Calculated properties

formula; symmetry; system; functional; remark; work function [eV]
orthorhombic vanadium cobalt germanide VCoGe(010) surface; Pnma; 5.5 Å film; PBEsol; -; 4.71
tetragonal BaPtGa3 intermetallic; I4mm; (100) facet, 8.9 Å film; HSE06; -; 3.51
ThCd2; P6/mmm; (10-11) surface, 15.9 Å film; HSE06; -; 3.65
MnAl6Si2; P-62m; (10-10) surface, 11.8 Å film; PBEsol; -; 3.79
tetragonal Pd4SiP(110) surface; I4_1/amd; 8.0 Å film; MS-PBEl; -; 4.70
rhombohedral yttrium rhodium aluminum germanide YRhAl4Ge2(11-20) surface; R-3m; 4.1 Å film; HSE06; -; 3.97
LaPtGe2; Cmcm; (001) surface, 8.8 Å film; SG4; -; 3.77
cubic Ta3Ru intermetallic; Fm-3m; (110) facet, 9.0 Å film; r²SCAN; -; 4.61
monoclinic Ti4MoBi intermetallic; C2/m; (010) facet, 5.1 Å film; r2SCAN+SOC; -; 3.47
hexagonal Sr2CaAg6 intermetallic; P6/mmm; (10-10) facet, 7.1 Å film; AM05; doubtful; 2.82
CoAg2Cu2; I4/mmm; (001) surface, 9.0 Å film; GAM; -; 4.21
calcium triphosphide; -; (110)-cut slab, about 11 Å thick, with As for the outermost P; PBEsol; -; 4.08
monoclinic scandium vanadium oxide Sc2V3O8(100) surface; C2/m; 14.9 Å film; PBEsol; -; 1.81
Fe2IrRh6; C2/m; (001) surface, 12.9 Å film; HSE06; doubtful; 4.83
cubic AuAg3In8 intermetallic; Pm-3m; (111) facet, 3.8 Å film; r2SCAN+SOC; -; 4.23
hexagonal Nb2Co3Sn intermetallic; P6_3/mmc; (10-10) facet, 4.3 Å film; PBEsol+SOC; doubtful; 4.37